| crystal | space group | system | functional | interatomic distance of the Co-Co neighbours stretched most by the load at 0% strain in compression [Å] | interatomic distance of the Co-Co neighbours stretched most by the load at 0.8% strain in compression [Å] | interatomic distance of the Co-Co neighbours stretched most by the load at 2% strain in compression [Å] | interatomic distance of the Co-Co neighbours stretched most by the load at 4% strain in compression [Å] | interatomic distance of the Co-Co neighbours stretched most by the load at 6% strain in compression [Å] | interatomic distance of the Co-Co neighbours stretched most by the load at 8% strain in compression [Å] |
|---|---|---|---|---|---|---|---|---|---|
| cobalt | P63/mmc, no. 194 | under [10-10] uniaxial compressive stress | PBEsol | 2.458 | 2.466 | 2.480 | 2.509 | 2.547 | 2.608 |